Computed values

| compound | space group | system | functional | remark | result |
|---|---|---|---|---|---|
| tetragonal copper zinc bromide Cu2ZnBr4 | I-42m, no. 121 | - | GFN1-xTB (tight binding) | - | lowest optical phonon at the zone centre (negative if imaginary) 53.60 cm⁻¹ |
| tetragonal indium aluminum antimonide InAl3Sb4 | P-4m2, no. 115 | - | PET-OMAD-S (machine-learned potential) | - | bulk modulus 49 GPa |
| La2CuAu | R-3m | on the lattice of La2PtAu | WC | - | density of states within about 0.2 eV of the Fermi level 1.685 states/eV per atom; mean Fermi velocity 2.046 10⁵ m/s |
| tetragonal intermetallic Pd2AuZn3 | P4/mmm, no. 123 | external pressure of 5 GPa | DFT-PBEsol | without LO-TO splitting | highest zone-center phonon frequency 221 cm⁻¹ |